1. CoSi2 (Fm-3m), P trapped at a vacancy of Si, P next to 4 Co and 6 Si: DFT-r2SCAN ħω_min of the three P normal modes (frozen host) 39 meV, second-lowest of the three local vibrational mode energies of P (host atoms fixed) 39 meV, highest P vibrational frequency ħω in the rigid-lattice approximation 39 meV